First-principles data

Formula  Space group  measured  Theory  Mean hole mass [mₑ]
AgBeAlTe3  P2_1, monoclinic  -  r²SCAN+rVV10, without spin-orbit coupling, averaged at 300 K, over all directions  0.68
BaPr2Lu2O7  P2_1, monoclinic  -  r²SCAN, without spin-orbit coupling, averaged at 300 K, over all directions  2.48
alpha-lithium aluminum oxide  R-3m, rhombohedral  -  r²SCAN, averaged at 300 K, over all directions  1.90
indium germanate (In2Ge2O7)  P2_1/c, monoclinic  -  r²SCAN+rVV10, averaged at 300 K  3.10
aluminum antimonate (AlSbO4)  I4_1md, tetragonal  -  r²SCAN+rVV10, averaged at 300 K  1.46
Ba2PbMoO6  P2_1/c, monoclinic  -  r²SCAN+rVV10, without spin-orbit coupling, averaged at 300 K, over all directions  0.44
Ge(SeO4)2  P-3  -  r²SCAN+rVV10, averaged at 300 K  5.32
Zn2Be8Se7S3  P1  -  r²SCAN+rVV10, without spin-orbit coupling, averaged at 300 K, over all directions  0.62
ordered PbZr0.75Ti0.25O3  I4mm, tetragonal  -  r²SCAN+rVV10, averaged at 300 K  0.63
K3Mn2H2Cl5  Immm, orthorhombic  -  r²SCAN+rVV10, without spin-orbit coupling, averaged at 300 K, over all directions  1.61
ordered Mg0.5Zn0.5S  I-42d, tetragonal  -  r²SCAN, averaged at 300 K, over all directions  1.14
Mg2ZnO3  Immm, orthorhombic  -  r²SCAN, averaged at 300 K, over all directions  2.06
ordered Mg0.5Zn0.5O  Pna2_1, orthorhombic  -  r²SCAN+rVV10, averaged at 300 K  3.90
Li3Zn2Be2Al3S10  I-42d  -  r²SCAN, averaged at 300 K, over all directions  1.41
LiMgGaO3  Cmc21  -  r²SCAN+rVV10, averaged at 300 K  2.26
AlGeAsO6  Pmn2_1, orthorhombic  -  r²SCAN+rVV10, averaged at 300 K  1.45
arsenic(III) sulfide (As2S3)  I2_13, cubic  -  r²SCAN+rVV10, without spin-orbit coupling, averaged at 300 K, over all directions  3.25
SbO(AsO4)  C2/c, monoclinic  -  r²SCAN+rVV10, averaged at 300 K  4.34
CaSnF6  P-31c, trigonal  -  r²SCAN+rVV10, averaged at 300 K  37.30
CsKAgNbS4  I-4, tetragonal  -  r²SCAN+rVV10, without spin-orbit coupling, averaged at 300 K, over all directions  1.71
silicon carbide (SiC)  Pbca, orthorhombic  SiC (phase not stated): hole mass 1 m_e  r²SCAN, averaged at 300 K, over all directions  0.88
CaBi2O4  P4_2/mbc, tetragonal  -  r²SCAN, averaged at 300 K, over all directions  2.51
ordered Mg0.75Zn0.25S  Pmn2_1, orthorhombic  -  r²SCAN, averaged at 300 K, over all directions  1.55
BiTiRuO6  P312, trigonal  -  r²SCAN+rVV10, without spin-orbit coupling, averaged at 300 K, over all directions  0.61